First-principles data

Formula, Space group, System, Method, "Nearest-neighbour Rh–As distance, charge state +1 [Å]", Displacement of Rh from the lattice site in charge state +1 [Å], "Nearest-neighbour Rh–As distance, charge state 0 [Å]", Displacement of Rh from the lattice site in charge state 0 [Å], "Nearest-neighbour Rh–As distance, charge state -1 [Å]", Displacement of Rh from the lattice site in charge state -1 [Å]
zinc-blende GaAs, F-43m, Rh on Ga's site, DD-RSH-CAM, 2.38, 0.01, 2.35, 0.26, 2.42, 0.06